Computed values

Calculations on Ca8La (space group I4/mmm) with r²SCAN yield a theoretical density of 1.98 g cm⁻³, a signed distance to the hull of all other phases (positive above) of 28 meV per atom, a crystal binding energy relative to isolated atoms of 2.26 eV per atom and a D(EF) of 0.88 per eV per atom.

With r²SCAN, we obtain for triclinic Na5P3O10·6H2O (space group #2) a theoretical density of 2.12 g cm⁻³, a signed distance to the hull of all other phases (positive above) of 11 meV per atom and a crystal binding energy relative to isolated atoms of 4.21 eV per atom. In experiments on it, the density is 2.1 g/cm³ (triclinic, single crystal).